Calculated properties

formula  case  method  remark  work function φ [eV]
ordered CdSe0.5Te0.5  ultrathin sheet  GGA-PBEsol  -  4.7
GeSeTe  ultrathin sheet, both in-plane lattice constants changed by -0.5%  PBEsol+SOC  doubtful  5.1
HfSnSSe3  ultrathin sheet, at the lattice parameters of TiSnSSe3  LDA  doubtful  5.9
Si5P  sheet, on the lattice of As5P  GGA-PBEsol  doubtful  4.5